Compound  Space group  System  Theory  Remark  Result
free-standing slab model of the anatase (I41/amd) TiO2 (100) surface containing 8 cation layers  -  2×1 cell, on both faces each of 2 O replaced by 2 Cl, 72 Å² cell  r²SCAN+rVV10  the same calculation in HSE06 missed its lab check; the k-mesh can miss a band edge  mean bulk-based ionization potential (IP) of the top and bottom surfaces 8.80 eV
SiH2I2* dissociation to SiH2I* + I* on the Ru/Si termination of CsCl-type RuSi(110), Cl-precovered at 7.2 nm⁻²  -  periodic surface cell of 0.97 square nanometres  harmonic transition-state theory on RPBE//rev-vdW-DF2  the layer rearranges into a higher form than its reference, and a lower one may exist; the surface itself rearranges; only an estimate, as no saddle converged  base-10 logarithm of the per-site reverse rate constant in s⁻¹ at 300 °C and unit coverages 5.1
interstitial H in amorphous In-Al-Zn oxide (In:Al:Zn = 3:1:2)  -  Fermi level at the conduction band minimum, against ½H2  r2SCAN  a learned potential made the glass; not checked against measurements  standard deviation across samples of the minimum formation energy over all sites, charge +1 0.14 eV; standard deviation σ over samples of the formation energy E_f(q = -1) at each sample's most stable site, with q = -1 limited to hydride geometries 0.10 eV
iridium  No. 225  In_Ir at the 1/2⟨110⟩ edge dislocation, slip vector 1/2⟨110⟩ on (111), line sense along ⟨112⟩, one defect per 9.4 Å of dislocation length  r²SCAN on PBEsol geometries  this method missed its lab check in other metals  segregation energy to the dislocation, sign chosen so that positive means attraction 1.31 eV
Al(CH3)2ClF(ads) → Al(CH3)2F(ads) + Cl(ads) on Al-terminated D023-ZrAl3(110)  -  -  optB88-vdW//rev-vdW-DF2  this method puts whole depositions too far uphill  reaction energy relative to isolated adsorbed species, without coadsorbate interactions 0.01 eV
uncovered, distorted (100) face of TaN in its cubic phase  -  surface Ta atom (bonded to 5 N, and to Cl of the adsorbate; 0.5 Å below the adsorbate-free surface's top heavy atom; one of 3 alike) beside reacted PCl3 (split into P (on N and Ta) and 3 × Cl (on Ta)), surface coverage 0.65 nm⁻²  r²SCAN ΔSCF on r²SCAN+rVV10 geometries  its lab check passed, but had no case like this; the thin slab distorts; the surface is metastable, as it has a lower form; the slab is probably too thin, so it may be 0.4 eV off; other products may be lower  Ta 4f7/2 BE shift from the substrate signal 0.12 eV; ΔBE_initial(Ta 4f7/2) vs. substrate peak 0.05 eV; core-hole screening contribution to the Ta 4f7/2 BE shift relative to the substrate signal 0.07 eV
reaction Si2Cl6* → 2 SiCl3* on Ni/Si-terminated NiSi(010) (axes b < a < c)  -  -  r²SCAN+rVV10//rev-vdW-DF2  the same calculation in rev-vdW-DF2 missed its lab check; a lower path, on which other bonds change too, may exist; DFT didn't follow the whole path  E_a from the adsorbed reactant 0.24 eV; transition-state energy relative to the gas-phase reactant -0.40 eV
underdense amorphous InGaZnO4 of density 5.24 g/cm³  -  Ga atom (bonded to 4 O; 3.78 Å from the defect) at an O vacancy with one H 3.7 Å away (charge -1; as H on metal; the missing O was bonded to 1 In and 2 Zn; the metals nearest to the vacant site are In at 1.7 Å, Zn at 1.8 Å, Zn at 1.9 Å, Zn at 2.5 Å and Zn at 3.2 Å)  LAK on r²SCAN geometries  such values missed their lab check; a learned potential made the glass; metals trap two of the electrons, and in HSE06 such forms are almost never as stable as charge +1  NQCC C_Q for Ga-71 14.2 MHz
clean (0001) surface of β-Si3N4  -  F atom (bonded to Si of the surface; F-surface Si 1.59 Å; one of 3 alike) of reacted SF6 (split into F2S (on N) and 4 × F (on Si)), surface coverage 0.67 nm⁻²  r²SCAN ΔSCF on r²SCAN+rVV10 geometries  not checked against measurements; the surface is metastable, as it has a lower form; other products may be lower  F 1s BE shift (reference: F attached to S in SF6 vapor) -3.36 eV; F 1s BE shift, initial-state part (reference: F bonded to S in gas-phase SF6) -1.64 eV; final-state contribution to the F 1s core-level shift relative to F bonded to S in gas-phase SF6 -1.72 eV
MgO  Fm-3m  N on O's site next to a vacancy of Mg, charge -1, spin 1, about C2v symmetry, nucleus: Mg with 5 O at 2.01 to 2.09 Å and 1 N at 2.24 Å, 2.24 Å from the atom with the most spin  r²SCAN on HSE06 geometries  the isotropic part lacks core polarization  ²⁵Mg Fermi contact term a_iso -0.46 MHz; anisotropic ²⁵Mg hyperfine coupling constant b (A∥ = a + 2b) -0.91 MHz
polar orthorhombic (Pca21) ZrO2 with Ca on 6.25% of the cation sites and compensating vacancies on 3.12% of the O sites  -  one Zr30Ca2O62 quasi-random supercell as a single-domain (001) film, equibiaxial strain of 0%, Voigt axes set with 1 on the long axis and 3 on the polarization vector counted from the fluorite structure  PBEsol  not checked against measurements; the polar phase is strongly distorted  stiffness matrix element C11 325 GPa; stiffness matrix element C22 393 GPa; stiffness matrix element C33 388 GPa; stiffness matrix element C23 133 GPa; stiffness matrix element C13 110 GPa; stiffness matrix element C12 130 GPa
(OH + H)/AlN(10-10) at full coverage (one OH atop each surface Al, one H atop each surface N)  -  band of the bend of OH bonded to Al (mixed with the Al-O stretch of OH bonded to Al; one mode per cell) at the reacting site after the step O-H* + SiMe3(NMe2) → O-SiMe3* + HNMe2, slab model with a cell area of 0.9 nm²  r²SCAN+rVV10  not checked against measurements; the product may have lower forms  per-cell infrared absorption intensity for light polarized normal to the surface 17 km/mol